Computed values

Task: estimate the r2SCAN+rVV10 result for HgAsP (R3m, #160).
Answer: bulk modulus B0 30 GPa

Q: What does r2SCAN+rVV10 give for Sc2NiSi (P21/m, #11)?
A: The bulk modulus B0 is 103 GPa.

Q: What does r2SCAN+rVV10 give for Ca2CdSb2 (Pnma, #62)?
A: The bulk modulus B0 is 38 GPa.

Task: estimate the r²SCAN result for NiOsSb4 (P2/m, #10).
Answer: bulk modulus B0 109 GPa